| compound | space group | theory | result |
|---|---|---|---|
| Hf2TaPt9 | P4/mmm | DFT (r2SCAN) | plasma energy 2.52 eV; square root of the mean-square Fermi velocity 2.60 ×10⁵ m/s; ρλ 22.8 ×10⁻¹⁶ Ω m²; ħω_p,min 1.99 eV; maximum plasma frequency 2.75 eV; electrical resistivity times electron mean free path (ρ·λ) for transport along the best axis 18.6 ×10⁻¹⁶ Ω m² |
| V4ZnAl | P4/mmm | DFT (r2SCAN) | plasma energy 2.59 eV; square root of the mean-square Fermi velocity 2.65 ×10⁵ m/s; ρλ 20.8 ×10⁻¹⁶ Ω m²; ħω_p,min 0.96 eV; maximum plasma frequency 3.10 eV; electrical resistivity times electron mean free path (ρ·λ) for transport along the best axis 14.6 ×10⁻¹⁶ Ω m² |
| Y2Ni2Ir2P3 | I-4m2 | DFT (r2SCAN) | plasma energy 2.76 eV; square root of the mean-square Fermi velocity 3.22 ×10⁵ m/s; ρλ 24.3 ×10⁻¹⁶ Ω m²; ħω_p,min 1.47 eV; maximum plasma frequency 3.21 eV; electrical resistivity times electron mean free path (ρ·λ) for transport along the best axis 19.2 ×10⁻¹⁶ Ω m² |
| ScZrPdZn | P4mm | DFT (r2SCAN) | plasma energy 3.24 eV; square root of the mean-square Fermi velocity 3.52 ×10⁵ m/s; ρλ 17.7 ×10⁻¹⁶ Ω m²; ħω_p,min 2.77 eV; maximum plasma frequency 3.46 eV; electrical resistivity times electron mean free path (ρ·λ) for transport along the best axis 16.2 ×10⁻¹⁶ Ω m² |
| Ti5Zn2Ga | I4/mmm | DFT (r2SCAN) | plasma energy 3.42 eV; square root of the mean-square Fermi velocity 3.36 ×10⁵ m/s; ρλ 15.4 ×10⁻¹⁶ Ω m²; ħω_p,min 2.03 eV; maximum plasma frequency 3.94 eV; electrical resistivity times electron mean free path (ρ·λ) for transport along the best axis 12.1 ×10⁻¹⁶ Ω m² |
| Ni19Ge12 | C2 | DFT (r2SCAN) | plasma energy 2.89 eV; square root of the mean-square Fermi velocity 2.67 ×10⁵ m/s; ρλ 17.3 ×10⁻¹⁶ Ω m²; ħω_p,min 2.44 eV; maximum plasma frequency 3.13 eV; electrical resistivity times electron mean free path (ρ·λ) for transport along the best axis 15.6 ×10⁻¹⁶ Ω m² |
| CaY2Sc | R3m | DFT (r2SCAN) | plasma energy 1.88 eV; square root of the mean-square Fermi velocity 2.37 ×10⁵ m/s; ρλ 36.6 ×10⁻¹⁶ Ω m²; ħω_p,min 1.84 eV; maximum plasma frequency 1.90 eV; electrical resistivity times electron mean free path (ρ·λ) for transport along the best axis 35.3 ×10⁻¹⁶ Ω m² |
| ScIn2Se4 | R-3m | r2SCAN+rVV10 | plasma energy 2.35 eV; square root of the mean-square Fermi velocity 3.30 ×10⁵ m/s; ρλ 31.0 ×10⁻¹⁶ Ω m²; ħω_p,min 2.34 eV; maximum plasma frequency 2.35 eV; electrical resistivity times electron mean free path (ρ·λ) for transport along the best axis 29.1 ×10⁻¹⁶ Ω m² |
| YTi2CoIr | I4mm | DFT (r2SCAN) | plasma energy 3.15 eV; square root of the mean-square Fermi velocity 3.20 ×10⁵ m/s; ρλ 16.7 ×10⁻¹⁶ Ω m²; ħω_p,min 3.05 eV; maximum plasma frequency 3.34 eV; electrical resistivity times electron mean free path (ρ·λ) for transport along the best axis 14.4 ×10⁻¹⁶ Ω m² |
| NbZn3Al3 | R-3m | DFT (r2SCAN) | plasma energy 5.33 eV; square root of the mean-square Fermi velocity 9.19 ×10⁵ m/s; ρλ 16.3 ×10⁻¹⁶ Ω m²; ħω_p,min 4.58 eV; maximum plasma frequency 5.67 eV; electrical resistivity times electron mean free path (ρ·λ) for transport along the best axis 14.6 ×10⁻¹⁶ Ω m² |
| HfPt2Cu | Pmmn | DFT (r2SCAN) | plasma energy 5.23 eV; square root of the mean-square Fermi velocity 6.66 ×10⁵ m/s; ρλ 13.0 ×10⁻¹⁶ Ω m²; ħω_p,min 3.85 eV; maximum plasma frequency 6.28 eV; electrical resistivity times electron mean free path (ρ·λ) for transport along the best axis 9.48 ×10⁻¹⁶ Ω m² |
| La6NiIr2Pt | R3 | DFT (r2SCAN) | plasma energy 2.29 eV; square root of the mean-square Fermi velocity 2.92 ×10⁵ m/s; ρλ 30.5 ×10⁻¹⁶ Ω m²; ħω_p,min 2.26 eV; maximum plasma frequency 2.34 eV; electrical resistivity times electron mean free path (ρ·λ) for transport along the best axis 28.6 ×10⁻¹⁶ Ω m² |
| Rh4AlSi3 | R3 | DFT (r2SCAN) | plasma energy 3.05 eV; square root of the mean-square Fermi velocity 2.76 ×10⁵ m/s; ρλ 15.5 ×10⁻¹⁶ Ω m²; ħω_p,min 3.00 eV; maximum plasma frequency 3.14 eV; electrical resistivity times electron mean free path (ρ·λ) for transport along the best axis 14.6 ×10⁻¹⁶ Ω m² |
| NbNiCuAl | F-43m | DFT (r2SCAN) | plasma energy 4.49 eV; square root of the mean-square Fermi velocity 4.40 ×10⁵ m/s; ρλ 11.3 ×10⁻¹⁶ Ω m² |
| Ba2SrMg | P4/mmm | DFT (r2SCAN) | plasma energy 2.65 eV; square root of the mean-square Fermi velocity 3.83 ×10⁵ m/s; ρλ 28.9 ×10⁻¹⁶ Ω m²; ħω_p,min 2.23 eV; maximum plasma frequency 2.83 eV; electrical resistivity times electron mean free path (ρ·λ) for transport along the best axis 25.0 ×10⁻¹⁶ Ω m² |
| La6PtP2Se3 | C2/m | r2SCAN+rVV10 | plasma energy 2.19 eV; square root of the mean-square Fermi velocity 3.16 ×10⁵ m/s; ρλ 35.9 ×10⁻¹⁶ Ω m²; ħω_p,min 1.61 eV; maximum plasma frequency 2.50 eV; electrical resistivity times electron mean free path (ρ·λ) for transport along the best axis 28.9 ×10⁻¹⁶ Ω m² |
| Y3Mg3Co | Fd-3m | DFT (r2SCAN) | plasma energy 2.20 eV; square root of the mean-square Fermi velocity 2.36 ×10⁵ m/s; ρλ 26.8 ×10⁻¹⁶ Ω m² |
| Ta3Nb4Mo2 | C2/m | DFT (r2SCAN) | plasma energy 6.71 eV; square root of the mean-square Fermi velocity 5.31 ×10⁵ m/s; ρλ 6.25 ×10⁻¹⁶ Ω m²; ħω_p,min 5.88 eV; maximum plasma frequency 7.83 eV; electrical resistivity times electron mean free path (ρ·λ) for transport along the best axis 4.50 ×10⁻¹⁶ Ω m² |
| TiTa2B6 | P6/mmm | DFT (r2SCAN) | plasma energy 7.51 eV; square root of the mean-square Fermi velocity 8.99 ×10⁵ m/s; ρλ 8.05 ×10⁻¹⁶ Ω m²; ħω_p,min 7.47 eV; maximum plasma frequency 7.57 eV; electrical resistivity times electron mean free path (ρ·λ) for transport along the best axis 7.82 ×10⁻¹⁶ Ω m² |
| Cu3Se4 | C2/m | DFT (r2SCAN) | plasma energy 3.89 eV; square root of the mean-square Fermi velocity 4.58 ×10⁵ m/s; ρλ 16.8 ×10⁻¹⁶ Ω m²; ħω_p,min 2.53 eV; maximum plasma frequency 4.50 eV; electrical resistivity times electron mean free path (ρ·λ) for transport along the best axis 13.6 ×10⁻¹⁶ Ω m² |
| SrYPd2Ga2 | P-3m1 | DFT (r2SCAN) | plasma energy 4.97 eV; square root of the mean-square Fermi velocity 5.87 ×10⁵ m/s; ρλ 12.6 ×10⁻¹⁶ Ω m²; ħω_p,min 2.89 eV; maximum plasma frequency 5.74 eV; electrical resistivity times electron mean free path (ρ·λ) for transport along the best axis 9.98 ×10⁻¹⁶ Ω m² |
| YbFeNiGe2 | I-4m2 | DFT (r2SCAN) | plasma energy 2.10 eV; square root of the mean-square Fermi velocity 1.70 ×10⁵ m/s; ρλ 21.0 ×10⁻¹⁶ Ω m²; ħω_p,min 1.86 eV; maximum plasma frequency 2.21 eV; electrical resistivity times electron mean free path (ρ·λ) for transport along the best axis 19.3 ×10⁻¹⁶ Ω m² |
| Sc3Rh2Cu | P4/mmm | DFT (r2SCAN) | plasma energy 4.93 eV; square root of the mean-square Fermi velocity 5.73 ×10⁵ m/s; ρλ 12.2 ×10⁻¹⁶ Ω m²; ħω_p,min 4.60 eV; maximum plasma frequency 5.54 eV; electrical resistivity times electron mean free path (ρ·λ) for transport along the best axis 10.4 ×10⁻¹⁶ Ω m² |
| Ba2Au4Zn3Ge | P-4m2 | DFT (r2SCAN) | plasma energy 3.63 eV; square root of the mean-square Fermi velocity 5.62 ×10⁵ m/s; ρλ 22.4 ×10⁻¹⁶ Ω m²; ħω_p,min 2.37 eV; maximum plasma frequency 4.12 eV; electrical resistivity times electron mean free path (ρ·λ) for transport along the best axis 17.4 ×10⁻¹⁶ Ω m² |